Computed values

r2SCAN gives cubic HgZn3 (Pm-3m, cubic) an rms Fermi velocity of 15.98 10⁵ m/s, an ω_p (E ∥ a) of 11.08 eV, a plasma frequency along the b axis of 11.08 eV and a plasma frequency ω_p along c of 11.08 eV. r2SCAN predicts that hexagonal Hf2AuC (P63/mmc, hexagonal) has an rms Fermi velocity of 3.65 10⁵ m/s, an ω_p (E ∥ a) of 4.20 eV, a plasma frequency along the b axis of 4.20 eV and a plasma frequency ω_p along c of 3.50 eV.